Computed values

r²SCAN predicts that a Zn atom (bonded to 4 O and 1 H; to 4 O without the defect; 1.78 Å from the defect) at interstitial H (charge -1; as H on metal; nearest metals Ga at 1.7 Å, Zn at 1.8 Å, Ga at 2.5 Å, In at 2.9 Å and In at 3.2 Å) in amorphous InGaZnO<sub>4</sub> generated with a cooling rate of 3 K/ps (remark: not checked against measurements; a learned potential made the glass; usually not the lowest form at this charge; without the cell's charged background, about 0.2 eV higher per unit of positive charge; with the core hole its sign may differ) has an initial-state ΔBE(Zn 1s) vs. the Zn mean in the defect-free film of -0.31 eV and an initial-state chemical shift of the Zn 1s XPS binding energy from the same atom's defect-free value of -0.19 eV.
TASK gives missing O atom with 2 H atoms added, near the boundary of amorphous Al<sub>2</sub>O<sub>3</sub> on amorphous In<sub>3</sub>GaZn<sub>2</sub>O<sub>8</sub> (at a depth of 5.2 Å in amorphous Al<sub>2</sub>O<sub>3</sub> from interface 1) (remark: one site in one model; shallow levels aren't counted; the passivant doesn't stay bonded at the defect) a stable charge state at the a-In<sub>3</sub>GaZn<sub>2</sub>O<sub>8</sub> VBM of 4 e and an equilibrium defect charge in the n-type limit, E<sub>F</sub> = E<sub>C</sub> of amorphous In<sub>3</sub>GaZn<sub>2</sub>O<sub>8</sub> of 2 e.
GGA-PBEsol predicts that Nb2C (Pnma) (r2SCAN structure, axes b < c < a) has an areal ballistic conductance for transport normal to the (111) plane of 0.200 ×10¹⁵ S/m².
r²SCAN + one-dimensional multiphonon theory with HSE06 coupling predicts that S on Si's site next to Sn on Si's site in diamond cubic Si (Fd-3m) (net spin 1 μB at charge +1 and 0 μB at charge 0) (remark: other routes probably dominate; such values missed their lab check badly, and real capture can be far faster) has a direct multiphonon electron capture cross-section at 300 K, charge state +1 of 1.5e-15 cm².
DFT-LDA predicts that polar orthorhombic (Pca21) ZrO2 with Ca on 3.12% of the cation sites, compensating vacancies on 1.56% of the O sites and uncompensated vacancies on 3.12% of the O sites (stress-free, one quasi-random Zr31CaO61 cell, single domain, axis 1 the long one and 3 along the polarization as counted from fluorite) (remark: not checked against measurements) has a piezoelectric coefficient d<sub>33</sub> of -6.0 pm/V, a piezoelectric coefficient d<sub>31</sub> of 2.4 pm/V, a piezoelectric coefficient d<sub>32</sub> of -3.3 pm/V, a piezoelectric coefficient d<sub>15</sub> of -0.2 pm/V, a piezoelectric coefficient d<sub>24</sub> of 10.0 pm/V and a film piezoelectric modulus d33,f under substrate clamping, along c of -6.24 pm/V.
scalar-relativistic r²SCAN predicts that the sodium–cadmium neutral-atom pair in isolation (lowest unrestricted SCF solution located) has a ⟨S²⟩ value at R = 1.1 Å of 0.80, a ⟨S²⟩ value at R = 1.2 Å of 0.77, a ⟨S²⟩ value at R = 1.3 Å of 0.76, a ⟨S²⟩ value at R = 1.4 Å of 0.76, a ⟨S²⟩ value at R = 1.5 Å of 0.76 and a ⟨S²⟩ value at R = 1.6 Å of 0.76.
HSE06 + transition-state theory with a kT/h prefactor gives Si dangling bond back-bonded to two Si and one O near the interface of the HfO<sub>2</sub>/SiO<sub>2</sub>/Si(001) stack (0.5 Å into the Si from interface 4, the lower (001) face of Si against SiO2, total charge 0, reaction: Si-H → bare Si + H on a nearby anion) (remark: one path at one site in one model; this method missed its lab check) a base-10 logarithm of the zero-point-corrected forward rate in s⁻¹ at 125 °C of -20.2 and a base-10 logarithm of the zero-point-corrected forward rate in s⁻¹ at 400 °C of -6.4.
HSE06 on r²SCAN+rVV10 geometries gives a vacuum-separated Hf<sub>0.5</sub>Zr<sub>0.5</sub>O<sub>2</sub> (-101) slab containing 8 cation layers and constructed from the monoclinic structure (space group P21/c) (alternating Hf and Zr planes, 3 O replaced by NH per 35 Å² cell on each surface) (remark: not checked against measurements; sensitive to the arrangement of H) a magnitude of the vacuum-level offset between the two faces of 0.01 eV and an ionisation potential shift relative to the clean slab (measured from the bulk valence band maximum, averaged over the two faces) of -1.27 eV.
r²SCAN+rVV10 predicts that Hf<sub>0.5</sub>Zr<sub>0.5</sub>O<sub>2</sub> (polar orthorhombic Pca2₁) doped with Y on 6.25% of the cation sublattice and charge-balanced by vacancies on 1.56% of O sites ((111) thin film, in-plane biaxial strain +2%, one Hf<sub>15</sub>Zr<sub>15</sub>Y<sub>2</sub>O<sub>63</sub> quasirandom supercell, homogeneous ferroelectric switching along the polar/spacer layer-exchange path) has a volume per cation site at the transition state of 34.36 Å³ and a calculated energy band gap (at the transition state) of 4.05 eV.
r²SCAN with HSE06 band edges gives a chlorine interstitial (Cl<sub>i</sub>) in MgO (Fm-3m, No. 225) (growth conditions chosen to minimise the dopant's formation energy, Cl chemical potential -1.2 eV referenced to the element) (remark: a lower state may be missing; the guest may have taken a host atom's site; not checked against measurements) an energy of formation for net charge +1 with the electron chemical potential at the VBM of 4.78 eV and a formation energy (E<sub>F</sub> = E<sub>g</sub>/2) of 8.05 eV.
harmonic transition-state theory on optB88-vdW//rev-vdW-DF2 predicts that the reaction HCl* + O* → OH* + Cl* on Ru/Si-terminated CsCl-type RuSi(110) (remark: the same calculation in rev-vdW-DF2 missed its lab check on barriers) has a log10 of the forward rate constant in s⁻¹ at 200 °C, per site at unit coverages of 11.4, a log10 of the forward rate constant in s⁻¹ at 300 °C, per site at unit coverages of 11.5, a log10 of the forward rate constant in s⁻¹ at 400 °C, per site at unit coverages of 11.5 and a log10 of the reverse rate constant in s⁻¹ at 300 °C, per site at unit coverages of 5.2.
PBE0-D3(BJ) predicts that the gas-phase reaction Ti(CF3)Cl3 → TiCl3 + CF3 has a ΔH<sub>diss</sub>(298 K) of the bond of 176.8 kJ/mol and a reaction entropy at 298 K and 1 bar of 175 J/(mol K).
harmonic transition-state theory on RPBE//rev-vdW-DF2 gives the decomposition of surface-bound CH<sub>3</sub>C(O)NC to surface-bound CH<sub>2</sub>C(O)NC and hydrogen adatom on Ru(10-15) a log10(k<sub>f</sub>/s⁻¹) at 200 °C of 7.4, a log10(k<sub>f</sub>/s⁻¹) at 300 °C of 8.2, a log10(k<sub>f</sub>/s⁻¹) at 400 °C of 8.9 and a log10 of the reverse rate constant in s⁻¹ at 300 °C, per site at unit coverages of 7.1.
ωB97M-V/SMD//B3LYP-D4 gives the splitting of the SiH-Si surface dimer at its Si-Si bond by OH⁻ dissolved in water, on a nine-atom Si(100) cage with added H termination that models silicon (3 added explicit waters, c(etchant) = 1 mol/L, along the associative path) (remark: this method missed its lab check) a G(product complex) − G(separated reactants) at 25 °C of -66.3 kJ/mol.
LAK with a full core hole on r²SCAN geometries predicts that an O atom (neighbours Ga at 1.91 Å (which has 4 O), Zn at 1.98 Å (4 O), Zn at 2.11 Å (4 O), In at 2.45 Å (6 O), Zn at 2.45 Å (4 O)) in non-crystalline In–Ga–Zn oxide with [In]:[Ga]:[Zn] = 1:1:2 (defect-free melt-quenched model 3, after rearrangement to a lower-energy configuration, 1 eV broadening, energies calibrated against the measured peak of ZnO) (remark: not checked against measurements; a learned potential made the glass) has an O K-edge XAS peak cross-section (1st of 3 peaks) of 1.03 Mb, an O K-edge XAS peak cross-section (peak 2 of 3) of 1.00 Mb and a maximum cross-section of the 3rd of 3 peaks in the O K-edge absorption spectrum of 0.34 Mb.
rev-vdW-DF2 predicts that the decomposition of surface-bound CH<sub>2</sub>CH<sub>2</sub>OH to surface-bound CHCH<sub>2</sub>OH and hydrogen adatom on Ir(111) (remark: not checked against measurements) has a ΔE<sub>r</sub> (each adsorbed species calculated separately) of -0.12 eV.